r2SCAN+rVV10 gives PuCl5 (space group C2/c, No. 15) a shear modulus μ of 8 GPa and an E of 20 GPa. r2SCAN meta-GGA predicts that NiGe2 (space group Cmcm, No. 63) has a shear modulus μ of 27 GPa and an E of 74 GPa.